Simulation summary

ethyl alcohol adsorbed on an uncovered tungsten (110) surface, molecular adsorption, coverage 0.88 nm⁻² / r2SCAN+rVV10 / shortest bond from adsorbate O to surface W: 2.20 Å / largest change in C-O bond length on adsorption: 0.032 Å